First-principles data

1. CCO/Rh(211): optB88-vdW//rev-vdW-DF2 (remark: the same calculation in rev-vdW-DF2 missed its lab check) formation energy taking CH4(g), H2O(g) and H2(g) as reference states 2.52 eV
2. parallel bilayer heterostructure with the top PtS2 layer translated over the bottom GaS layer from AbbA BcA to AbbA CaB stacking, stacking sequence read from the bottom up, capital letters denote anions, lattice-matched by strain: LDA (remark: not checked against measurements) cell parameter a 3.525 Å, electrostatic potential step change (top − bottom, in vacuum) 174.9 mV, switchable out-of-plane polarization P_2D (half the absolute change in dipole per area) 0.774 pC/m, sliding barrier (out of AbbA BcA stacking) 22.11 meV per unit cell, sliding barrier per area (out of AbbA BcA stacking) 2.054 meV/Å², sliding barrier (out of AbbA CaB stacking) 17.10 meV per unit cell
3. Al2O3-covered, arsenic-terminated In0.5Ga0.5As(001), As atom (bonded to 1 Ga at 2.46 Å, 1 Al at 2.51 Å and 1 In at 2.69 Å; 0.0 Å from the defect's centre; 0.8 Å into the In0.5Ga0.5As from the interface) at an As dangling bond (backed by one Al, one Ga and one In) (charge -1; 0.8 Å into the In0.5Ga0.5As from the interface) in a stack: HSE06 ΔSCF (remark: atoms' shifts narrowly missed their lab check; one small model of the interface; the alloy is an ordered stand-in) defect-induced shift in the As 3d binding energy of the same atom -1.37 eV
4. vacancy-compensated Sb-doped Pca2₁ ZrO2, Sb on 18.8% of cation sites and vacancies on 4.69% of O sites, fully relaxed, one Zr26Sb6O61 special quasirandom structure (SQS), single-domain, x_1 along the long axis and x_3 along P, with P referenced to fluorite: LDA (remark: not checked against measurements) e33 -1.05 C/m², e31 -1.11 C/m², e32 -1.27 C/m², e15 -0.26 C/m², e24 0.53 C/m²